Computed values

AlSb, -3% uniaxial strain along [001]
functional: SevenNet-0 (machine-learned potential)
strain energy: 3.240 meV atom⁻¹
uniaxial stress (+ tensile, − compressive): -1.101 GPa